{"compound": "hexagonal Mg3BN3", "system": "Fe on the B site, on 1 of 8 sublattice sites", "method": "r2SCAN meta-GGA", "unit-cell edge length a [Å]": 3.548, "unit-cell parameter c [Å]": 16.06, "mean dopant–neighbour distance over the 2 closest atoms [Å]": 1.715, "relative change in volume per atom [%]": 1.076}
{"compound": "K2NH5", "space_group": "Cm", "method": "GGA-PBEsol", "static dielectric constant κ": 6.6}
{"compound": "Pt2NiCuAl6", "space_group": "Cm", "method": "r2SCAN meta-GGA", "density of states within about 0.2 eV of the Fermi energy [states/eV per atom]": 0.200}
{"compound": "Ag5In", "space_group": "P-62m", "method": "r²SCAN+SOC", "density of states within about 0.4 eV of the Fermi energy [states/eV per atom]": 0.270}
{"compound": "Ru3Pt4NiAl4", "space_group": "Cm", "system": "Cu substituting for Pt (next to 3 Al and 5 Ru), 1 in 12", "method": "r2SCAN meta-GGA", "unit-cell edge length a [Å]": 6.788, "unit-cell parameter b [Å]": 3.909, "unit-cell parameter c [Å]": 15.19, "mean dopant–neighbour distance over the 8 closest atoms [Å]": 2.592, "relative change in volume per atom [%]": -0.453}
{"compound": "CdHg2SSe2", "space_group": "Cmc2_1", "system": "(100) surface, film thickness 12.8 Å", "method": "HISS", "IP [eV]": 6.47}
{"compound": "ordered HfS0.2Se1.8", "space_group": "Cm", "system": "isolated sheet, 1 layer thick", "method": "rev-vdW-DF2", "direction-averaged hole mass mh (harmonic mean) [m_0]": 0.181}
{"compound": "NiAl5", "space_group": "P-3m1", "system": "(11-20) surface, film thickness 4.2 Å", "method": "GGA-PBEsol", "remark": "doubtful", "density of states within about 0.2 eV of the Fermi energy [states/eV per atom]": 0.516}
{"compound": "orthorhombic BeSiN2", "system": "Pd on the Be site, on 1 of 8 sublattice sites", "method": "HSE06 hybrid DFT", "ΔE_sub [eV]": 6.66}
{"compound": "FrSeO2F", "space_group": "P2_1/m", "system": "(010) surface, film thickness 16.5 Å", "method": "r²SCAN+D3(BJ)-ATM", "electron affinity [eV]": 2.88}
{"compound": "L12 Au3Cu", "system": "(311) surface, film thickness 7.2 Å", "expt.": "bulk Au3Cu (ordered L1_2, Pm-3m): band gap 0 eV (metallic, no gap)", "method": "GGA-PBEsol", "calculated bandgap energy [eV]": 0.00}
{"compound": "Al5P2As2Sb", "space_group": "Cm", "system": "Ge on the P site (site 1 of 2), on 1 of 10 sublattice sites", "method": "r2SCAN meta-GGA", "unit-cell edge length a [Å]": 13.40, "unit-cell parameter b [Å]": 3.994, "unit-cell parameter c [Å]": 9.921, "mean dopant–neighbour distance over the 4 closest atoms [Å]": 2.425, "relative change in volume per atom [%]": 0.532}